stannite CZGSe [#121], biaxial ε∥ = +0.75%, (110) plane | PET-OMat-S (machine-learned potential) | strain energy per atom: 0.907 meV per atom | mean in-plane stress (negative in compression): 0.845 GPa
Ag3Cu4 [#139], -3% (001) biaxial strain, out-of-plane dimension fixed | PET-OMat-S (machine-learned potential) | strain energy per atom: 20.41 meV per atom | mean in-plane stress (negative in compression): -8.255 GPa
m-zirconium oxide, -3% uniaxial strain parallel to [001] | r2SCAN meta-GGA | strain energy per atom: 5.653 meV per atom | stress along the uniaxial loading direction (positive for tension): -4.728 GPa
KRbSe2O8F2 [P1], -1% biaxial strain in the (010) plane | r2SCAN meta-GGA | strain energy per atom: 0.750 meV per atom | mean in-plane stress (negative in compression): -0.429 GPa
NbNi2 [Fd-3m], -1.6% biaxial strain in the (001) plane | PET-OMat-S (machine-learned potential) | strain energy per atom: 6.399 meV per atom | mean in-plane stress (negative in compression): -5.061 GPa
Sn3S [#25], biaxial ε∥ = +1%, (001) plane | GGA-PBEsol | strain energy per atom: 1.586 meV per atom | mean in-plane stress (negative in compression): 0.943 GPa
HfFePd6 [P4/mmm], -0.8% biaxial strain in the (001) plane | GGA-PBEsol | strain energy per atom: 1.483 meV per atom | mean in-plane stress (negative in compression): -2.060 GPa
Pt2AgNiSi4 [Pm], +3% biaxial strain in the (001) plane, other dimensions held | MACE-MPA-0 (machine-learned potential) | strain energy per atom: 22.08 meV per atom | mean in-plane stress (negative in compression): 7.216 GPa
Sc4N2Te3 [#62], +1.5% uniaxial strain parallel to [100] | r2SCAN meta-GGA | strain energy per atom: 1.372 meV per atom | stress along the uniaxial loading direction (positive for tension): 1.273 GPa
In2Ga2N3As [#156], +1.6% uniaxial strain parallel to [0001] | PET-OMAD-S (machine-learned potential) | strain energy per atom: 2.207 meV per atom | stress along the uniaxial loading direction (positive for tension): 2.724 GPa
vanadium digermanide (VGe2) [#180], biaxial ε∥ = +1%, (0001) plane | r2SCAN meta-GGA | strain energy per atom: 2.476 meV per atom | mean in-plane stress (negative in compression): 3.038 GPa
Ti2FeIr2PdZnGa [I212121], +2.4% uniaxial strain along [100] | r2SCAN meta-GGA (remark: doubtful) | strain energy per atom: 3.860 meV per atom | stress along the uniaxial loading direction (positive for tension): 2.366 GPa
Sr2PtCoSi2 [#115], biaxial ε∥ = -0.8%, (001) plane | MACE-MPA-0 (machine-learned potential) (remark: doubtful: it relaxed to a cell whose proportions differ from the given one's by over 8%) | strain energy per atom: 0.620 meV per atom | mean in-plane stress (negative in compression): -0.522 GPa
tetramanganese nitride (Mn4N) [#221], biaxial ε∥ = +3%, (110) plane | DFT-LDA | strain energy per atom: 29.99 meV per atom | mean in-plane stress (negative in compression): 15.54 GPa
ordered In0.875Ga0.125P0.25As0.75 [#25], biaxial ε∥ = +2%, (001) plane | PET-OMat-S (machine-learned potential) | strain energy per atom: 5.067 meV per atom | mean in-plane stress (negative in compression): 1.420 GPa
Mg3BN3 [P4/mmm], +1% uniaxial strain along [001] | MS1 | strain energy per atom: 0.760 meV per atom | stress along the uniaxial loading direction (positive for tension): 2.609 GPa
ordered Cu2ZnSi0.5Ge0.5Se3Te [#6], [010], [100] shear strain component = +3.6% | GAM | strain energy per atom: 2.648 meV per atom | shear stress τ: 0.950 GPa
B-Ta2O5 [C2/c], +1.5% biaxial strain in the (001) plane, other dimensions held | GGA-PBEsol | strain energy per atom: 4.891 meV per atom | mean in-plane stress (negative in compression): 5.029 GPa
ordered GaP0.5As0.375Sb0.125 [#156], under uniaxial strain of +2% in the [11-20] direction, other dimensions fixed | PET-OMAD-S (machine-learned potential) | strain energy per atom: 3.112 meV per atom | stress along the uniaxial loading direction (positive for tension): 2.237 GPa
NiAs-type scandium monotelluride [#194], biaxial ε∥ = -0.5%, (10-10) plane | SevenNet-0 (machine-learned potential) | strain energy per atom: 0.313 meV per atom | mean in-plane stress (negative in compression): -0.393 GPa
rock-salt cadmium(II) sulfide, biaxial ε∥ = +1.2%, (111) plane | r2SCAN meta-GGA | strain energy per atom: 2.092 meV per atom | mean in-plane stress (negative in compression): 1.611 GPa
ordered Ga0.8Al0.2As0.4Sb0.6 [#44], biaxial ε∥ = -1%, (100) plane | PET-OMAD-S (machine-learned potential) | strain energy per atom: 1.928 meV per atom | mean in-plane stress (negative in compression): -1.166 GPa
Ca4Sb2S [#122], biaxial ε∥ = +0.5%, (001) plane | r2SCAN meta-GGA | strain energy per atom: 0.397 meV per atom | mean in-plane stress (negative in compression): 0.498 GPa
Ni2CuSn4 [#166], +2% (0001) biaxial strain, out-of-plane dimension fixed | PET-OMAD-S (machine-learned potential) | strain energy per atom: 8.907 meV per atom | mean in-plane stress (negative in compression): 3.704 GPa
Ru4FeAl3 [P4/mmm], -0.75% uniaxial strain along [001] | PET-OMat-S (machine-learned potential) | strain energy per atom: 0.451 meV per atom | stress along the uniaxial loading direction (positive for tension): -1.436 GPa
Ag5Au2 [#139], biaxial ε∥ = -1%, (100) plane | r2SCAN meta-GGA | strain energy per atom: 2.127 meV per atom | mean in-plane stress (negative in compression): -1.969 GPa
VNi [#123], -0.5% uniaxial strain parallel to [001] | MEAM (force field) | strain energy per atom: 0.321 meV per atom | stress along the uniaxial loading direction (positive for tension): -1.668 GPa
Nb2WCo4Ag [#47], -1.5% uniaxial strain parallel to [100] | PET-OMat-S (machine-learned potential) | strain energy per atom: 1.128 meV per atom | stress along the uniaxial loading direction (positive for tension): -1.714 GPa
BaPbTi2O6 [#38], +2.4% uniaxial strain parallel to [010] | SCAN | strain energy per atom: 3.978 meV per atom | stress along the uniaxial loading direction (positive for tension): 4.840 GPa
In3Ga4SbAs6 [R3m], -1% biaxial strain in the (0001) plane | PET-OMAD-S (machine-learned potential) | strain energy per atom: 2.072 meV per atom | mean in-plane stress (negative in compression): -1.258 GPa
dimanganese boride (Mn2B) [#140], +3% (001) biaxial strain, out-of-plane dimension fixed | MACE-MPA-0 (machine-learned potential) | strain energy per atom: 23.71 meV per atom | mean in-plane stress (negative in compression): 13.56 GPa
FePd4Ni4 [I4/mmm], +3% biaxial strain in the (110) plane | EAM (force field) | strain energy per atom: 7.017 meV per atom | mean in-plane stress (negative in compression): 2.547 GPa